First-principles data

compound & symmetry & method & volume per atom [Å³ per atom] \\
\hline
monoclinic ordered Sn₀.₅Ge₀.₅O₂ & P2 & SevenNet-0 (machine-learned potential) & 17 \\
monoclinic Sb₃GaSe₄Te₂ & Cm & vdW-DF-C09 & 27 \\